DFT results

formula, symmetry, functional, remark, formation energy [eV per atom]
YHfN2, P4/mmm, DFT (PBEsol), -, -1.90
CuAu-ordered InGaSb2, -, revPBE, doubtful: it includes the strain energy of another functional's geometry, -0.16